When BaLaFeNbO6 (I-4) is calculated with r2SCAN+U shifted to the HSE06 gap, the refractive index at 589 nm (across c) is 2.32 and the refractive index at 589 nm (along c) is 2.30.

We ran DFT-r2SCAN on Fe3Rh2Pd (P4/mmm) and found that its electrons per atom (filled shells, Fe 3d) is 6.4, its band centre from the Fermi level (filled shells, Fe 3d) is -3.82 eV, its electrons per atom (filled shells, Rh 4d) is 8.4, its band centre from the Fermi level (filled shells, Rh 4d) is -3.09 eV, its electrons per atom (filled shells, Pd 4d) is 9.4 and its band centre from the Fermi level (filled shells, Pd 4d) is -3.61 eV.